First-principles data

Ca3MgCuSe5 [Imm2] by r²SCAN => energy of formation -1.6 eV per atom
CaCr2Se4 [P2/m], neutral H interstitial (H_i), simulation box of 28 atoms by B3PW91 (remark: doubtful: the k-mesh, or the interpolation on it, may be too coarse) => calculated gap between filled and empty levels 0.000 eV